{"formula": "HgO", "sg": "#216", "xc": "r2SCAN+rVV10", "magnetic moment [Bohr magnetons per atom]": 0.0}
{"formula": "ScW2B6", "sg": "#166", "xc": "r2SCAN meta-GGA", "magnetic moment [Bohr magnetons per atom]": 0.0}
{"formula": "RbNbO3", "sg": "#9", "xc": "r2SCAN meta-GGA", "magnetic moment [Bohr magnetons per atom]": 0.0}
{"formula": "TiO2", "sg": "#12", "xc": "DFT (PBEsol)", "magnetic moment [Bohr magnetons per atom]": 0.0}